First-principles data

Formula, Symmetry, System, Theory, Remark, Result
BiBr₆CsGe, P312, "(112̄0) face, 14.5 Å slab", HSE06, -, calculated lowest direct band-gap energy E_dir 3.570 eV
CoNi₂, -, "(001) film, thickness ≈ 10 Å, Pt substituted for the outermost Ni", HSE06, -, N(E) within ~0.2 eV of E_F 0.314 states/eV per atom; spin polarisation near the Fermi level -42.74 %; max. atomic spin moment m_s 2.233 Bohr magnetons
Ni4Co4Si3Ge, Pm, -, HSE06, -, E_f -0.2 eV atom⁻¹
Ni₂SnZr, P6₃/mmc, "(101̄0) face, 11.0 Å slab", PET-OMat-S (machine-learned potential), -, surface formation energy 1.9 J/m2
YAu2Si2, I4/mmm, "In substituting for Si, 1 in 10", AM05, doubtful: it includes the strain energy of another functional's geometry, substitutional energy 0.8 eV
CdCsF₅K₂, Immm, -, PBEsol, -, Hill shear modulus 15.84 GPa; E_Hill 41.66 GPa; ν_H 0.315; polycrystalline longitudinal sound velocity 3.837 km/s; polycrystalline shear wave velocity 1.993 km/s; elastic Debye temperature θ_D 247.3 K
LaZnAl2Si, I4mm, -, HSE06, -, N(E) within ~0.4 eV of E_F 0.389 states/eV per atom
Ag4Co3IrTe8, R-3m, -, HSE06, doubtful: it includes the strain energy of another functional's geometry, mixing energy relative to AgIrTe₂ and AgCoTe₂ in the R3̄m structure 5.283 meV atom⁻¹